Computed values

Q: What does DFT (r2SCAN) give for A15 Nb3Os?
A: The density ρ is 11.42 g/cm^3, the formation energy ΔEcp relative to the most competing phases is -60 meV atom⁻¹, the cohesive energy per atom is 7.16 eV/atom and the total density of states (TDOS) at EF is 0.65 per eV per atom.
In the lab, it shows a density of 11.59 g/cm³.

Q: What does r2SCAN+U give for rhombohedral ScMoO3 (space group R-3)?
A: The density ρ is 5.27 g/cm^3 and the formation energy ΔEcp relative to the most competing phases is 22 meV atom⁻¹.

Task: estimate the DFT (r2SCAN) result for NaLa(CO3)2 (space group Pmc21).
Answer: density ρ 3.91 g/cm^3, formation energy ΔEcp relative to the most competing phases -35 meV atom⁻¹ and cohesive energy per atom 6.04 eV/atom

Task: estimate the r2SCAN+rVV10 result for rhombohedral Zr2PSe2 (space group R-3m).
Answer: density ρ 5.49 g/cm^3, formation energy ΔEcp relative to the most competing phases 5 meV atom⁻¹, cohesive energy per atom 5.74 eV/atom and total density of states (TDOS) at EF 0.30 per eV per atom

Task: estimate the DFT (PBEsol) result for cubic Ni2PdTe4 (space group Fd-3m).
Answer: density ρ 7.83 g/cm^3, formation energy ΔEcp relative to the most competing phases 21 meV atom⁻¹ and total density of states (TDOS) at EF 0.63 per eV per atom

Task: estimate the DFT (r2SCAN) result for ZrSb (space group Fm-3m).
Answer: density ρ 7.09 g/cm^3, cohesive energy per atom 4.80 eV/atom and total density of states (TDOS) at EF 0.657 per eV per atom

Q: What does DFT (r2SCAN) give for tetragonal Ta4Nb5 (space group I4/mmm)?
A: The density ρ is 12.17 g/cm^3, the formation energy ΔEcp relative to the most competing phases is 3 meV atom⁻¹, the cohesive energy per atom is 7.11 eV/atom and the total density of states (TDOS) at EF is 1.28 per eV per atom.

Q: What does DFT (r2SCAN) give for cubic Au2ZnAl (space group Fm-3m)?
A: The density ρ is 12.77 g/cm^3, the formation energy ΔEcp relative to the most competing phases is 67 meV atom⁻¹, the cohesive energy per atom is 3.23 eV/atom and the total density of states (TDOS) at EF is 0.22 per eV per atom.

Task: estimate the rev-vdW-DF2 result for Sb(NS2)8(AsF6)7F6 (space group C2/m).
Answer: density ρ 2.82 g/cm^3 and formation energy ΔEcp relative to the most competing phases 66 meV atom⁻¹

Task: estimate the r2SCAN+rVV10 result for rhombohedral RbYS2 (space group R-3m).
Answer: density ρ 3.67 g/cm^3, formation energy ΔEcp relative to the most competing phases -205 meV atom⁻¹ and cohesive energy per atom 5.01 eV/atom

Task: estimate the DFT (r2SCAN) result for Ba2MoO4 (space group I4/mmm).
Answer: density ρ 6.57 g/cm^3, formation energy ΔEcp relative to the most competing phases -9 meV atom⁻¹, cohesive energy per atom 5.71 eV/atom and total density of states (TDOS) at EF 0.19 per eV per atom

Task: estimate the DFT (r2SCAN) result for orthorhombic BaTe2O6 (space group Cmcm).
Answer: density ρ 6.14 g/cm^3, formation energy ΔEcp relative to the most competing phases -24 meV atom⁻¹ and cohesive energy per atom 4.31 eV/atom

Q: What does DFT (r2SCAN) give for orthorhombic LiNb2O4 (space group Pnnm)?
A: The density ρ is 5.44 g/cm^3, the formation energy ΔEcp relative to the most competing phases is 103 meV atom⁻¹, the cohesive energy per atom is 6.27 eV/atom and the total density of states (TDOS) at EF is 0.46 per eV per atom.

Q: What does vdW-DF-cx give for trigonal Ca18Ga17SbSe18S27 (space group P3m1)?
A: The density ρ is 3.66 g/cm^3 and the formation energy ΔEcp relative to the most competing phases is 46 meV atom⁻¹.

Q: What does DFT (r2SCAN) give for triclinic AuHf8Zr7O32 (space group P1)?
A: The density ρ is 8.51 g/cm^3, the formation energy ΔEcp relative to the most competing phases is 52 meV atom⁻¹ and the cohesive energy per atom is 7.35 eV/atom.

Q: What does r2SCAN+rVV10 give for monoclinic Nb2Se3 (space group P21/m)?
A: The density ρ is 6.93 g/cm^3, the formation energy ΔEcp relative to the most competing phases is 29 meV atom⁻¹, the cohesive energy per atom is 5.35 eV/atom and the total density of states (TDOS) at EF is 0.40 per eV per atom.
As measured, it has a density of 7.012 g/cm³ (Mo2S3 type, X-ray density, X-ray diffraction).